Gd₂MgO₂Se₂ (space group R3̄m)
functional: r2SCAN meta-GGA
crystallographic density D_x: 6.71 g cm⁻³
E_coh per atom: 5.73 eV/atom

SrB₂O₂S₂ (space group Pbcn)
functional: r2SCAN meta-GGA
volume per atom: 18.3 A^3/atom

W6TeBr3Cl7 (space group R32), (11-26) surface
functional: r²SCAN+rVV10
remark: may be polar
surface formation energy: 0.37 J m⁻²

Cu₃TaTeSeS₂ (space group Cm)
functional: HSEsol
E_f: -0.64 eV/atom

(110) Ra₂InSb₂F surface (space group P4₂/mcm)
functional: r2SCAN meta-GGA
surface formation energy: 0.47 J m⁻²

Cr₂N (space group Pbcn)
functional: r2SCAN meta-GGA
calculated energy gap: 0.00 eV
experiment: Cr2N (P-31m): band gap = 0 eV (metallic, no gap)

AgMgPS₄ (space group Pc)
functional: HSE06 hybrid DFT
calculated energy gap: 3.05 eV

CaNiSn (space group Pnma), elements: metals
functional: r2SCAN meta-GGA
formation energy E_f of the most favorable swap defect between two different elements: 1.59 eV